First-principles data

Compound & Space group & Functional & MLIP energy of the lowest competing structure found relative to the crystal (both relaxed with the same MLIP) [meV atom⁻¹] \\
\hline
Sr₂LiGeN₂ & No. 11 & the learned potential PET-MAD & 41 \\